1. BeTe [#216]: LDA (VWN) calculated lowest direct bandgap 3.567 eV [expt.: smallest direct gap = 4.1 eV (298 K)]
2. CrP [#194], started as NiAs type: r²SCAN calculated band-gap energy 0.00 eV